Computed values

* MgB2O(OH)6 [P4_2/n]: DFT-HSE06 calculated minimum vertical gap between the valence and conduction bands 7.67 eV, calculated band gap including spin-orbit coupling 7.60 eV
* La2MgPtO6 [R-3]: DFT-HSE06 calculated minimum vertical gap between the valence and conduction bands 4.00 eV, calculated band gap including spin-orbit coupling 3.99 eV, calculated direct band gap with SOC 3.99 eV
* K2Nd2PaSe6 [C2/m]: r²SCAN+rVV10 (remark: 4f levels left out) calculated minimum vertical gap between the valence and conduction bands 0.70 eV, calculated band gap including spin-orbit coupling 0.59 eV
* Na2AgAsSe4 [I-4]: DFT-HSE06 calculated minimum vertical gap between the valence and conduction bands 1.41 eV, calculated band gap including spin-orbit coupling 1.39 eV
* K(NH3)2I [C2/c]: DFT-HSE06 calculated minimum vertical gap between the valence and conduction bands 4.81 eV, calculated band gap including spin-orbit coupling 4.57 eV, calculated direct band gap with SOC 4.57 eV
* GdYFe2O6 [Pmc2_1]: DFT-HSE06 calculated minimum vertical gap between the valence and conduction bands 3.65 eV
* V3O2F6 [P-1]: DFT-HSE06 calculated minimum vertical gap between the valence and conduction bands 2.25 eV
* C3H6Cl4CuN2O [P2_1/c]: DFT-HSE06 calculated minimum vertical gap between the valence and conduction bands 3.12 eV